DFT-r2SCAN gives Bi on Sc's site in ScAl7N8 (Cm) (an ordered alloy) (remark: this charge state isn't settled) a nearest-neighbor Bi-N distance (charge state -2) of 2.23 Å and a Bi off-site displacement, q = -2 of 0.46 Å.